Computed values

| crystal | space group | case | functional | remark | result |
|---|---|---|---|---|---|
| bare Cu(111) | - | (cyclopentadienyl)tris(dimethylamido)hafnium adsorbed on a full inhibitor layer of 3-hexyne (bound by hexyne → C6H9* + ½ H2; 2.7 per nm²), less one molecule per cell,, 1.48 nm² cell | optB88-vdW//r2SCAN+rVV10 | not checked against measurements | molecular adsorption energy (negative if bound) -1.18 eV |
| a-GaZnO (Ga:Zn = 1:1) | - | O atom (bonded to 2 Ga and 1 Zn; 3.48 Å from the defect) at an O vacancy (charge +2; the missing O was bonded to 2 Ga and 2 Zn; nearest metals Ga at 1.8 Å, Ga at 2.4 Å, Zn at 2.5 Å, Zn at 2.8 Å and Zn at 2.8 Å) | HSE06 on r2SCAN geometries | such values missed their lab check; a learned potential made the glass; includes a lasting rearrangement of the glass | quadrupole coupling C_Q of ¹⁷O 4.58 MHz |
| gaseous WF6(SMe2) | - | name: (dimethyl sulfide)hexafluorotungsten | binary-encounter-Bethe (BEB) theory on Hartree-Fock orbitals with an ωB97M-V threshold | not checked against measurements; Hartree-Fock's electronic state may differ from DFT's | electron-impact ionization rate coefficient (Maxwellian electrons, kT = 2 eV) 1.2e-16 m³/s; electron-impact ionization rate coefficient (Maxwellian electrons, kT = 3 eV) 1.2e-15 m³/s; electron-impact ionization rate coefficient (Maxwellian electrons, kT = 5 eV) 1.1e-14 m³/s; electron-impact ionization rate coefficient (Maxwellian electrons, kT = 10 eV) 7.6e-14 m³/s |
| splitting of the silicon–nitrogen bond of Si(NH2)2-NH in the Si(NH2)2NH(SiH2NH)2 ring, a molecular model of silicon nitride, on reaction with HF2⁻ in water | - | associative attack at 1 molar etchant, with 3 more water molecules included explicitly | r2SCAN-D4/SMD//B3LYP-D4 | this method missed its lab check | Gibbs energy of the reactant complex relative to the separated reactants (25 °C) 11.6 kJ/mol; Gibbs energy of the first transition state relative to the separated reactants (Si-F forms, 25 °C) 27.4 kJ/mol; Gibbs energy of the first intermediate relative to the separated reactants (adduct, 25 °C) -1.9 kJ/mol; Gibbs energy of the second intermediate relative to the separated reactants (adduct, 25 °C) 33.5 kJ/mol; Gibbs energy of the third intermediate relative to the separated reactants (adduct, 25 °C) 7.5 kJ/mol; Gibbs energy of the fourth transition state relative to the separated reactants (Si-N breaks, 25 °C) 13.8 kJ/mol |
| gas-phase ion-pair formation e⁻ + Si(vinyl)2 → Si(vinyl)⁺ + C2H3⁻ + e⁻ | - | - | r2SCAN-D4//ωB97X-D3(BJ) | not checked against measurements | thermochemical threshold energy at 0 K 9.82 eV |
| CoSi2 | Fm-3m | free-standing 0.6 nm diameter [100] nanowire, 12 atoms per repeat, as Co4Si8 | r2SCAN meta-GGA | partly reconstructed from the ideal cut; magnetic here, unlike the bulk, perhaps spuriously | largest atomic magnetic moment 1.08 μB; lowest atomic magnetic moment (negative if opposed to the largest) -0.03 μB; net sum of the atomic magnetic moments (per 12-atom cell) 1.81 μB |
| a-InGaZnO (In:Ga:Zn = 3:2:1) | - | O atom (bonded to 2 In and 2 Ga; 3.17 Å from the defect) at an O vacancy holding two H (charge +2; as one H on metal and a hydroxyl; the missing O was bonded to 2 In and 1 Zn; nearest metals In at 1.9 Å, Zn at 2.3 Å, In at 2.6 Å, Ga at 2.9 Å and Ga at 3.3 Å) | r2SCAN meta-GGA | not checked against measurements; a learned potential made the glass; without the cell's charged background, about 0.2 eV higher per unit of positive charge; with the core hole its sign may differ | initial-state O 1s binding-energy shift (relative to its element's mean in the defect-free film) 0.55 eV; initial-state O 1s binding-energy shift (relative to the same atom without the defect) 0.20 eV |
| low-density amorphous InGaZnO4 (5.24 g/cm³) | - | O atom (bonded to 2 Ga and 1 Zn; 3.11 Å from the defect) at an O vacancy holding one H (charge +1; as H on metal; the missing O was bonded to 2 In, 1 Ga and 1 Zn; nearest metals Ga at 1.8 Å, Zn at 2.0 Å, In at 2.5 Å, In at 3.1 Å and In at 3.7 Å) | r2SCAN meta-GGA | such values missed their lab check; a learned potential made the glass | quadrupole coupling C_Q of ¹⁷O 4.69 MHz; field-gradient asymmetry η 0.63 |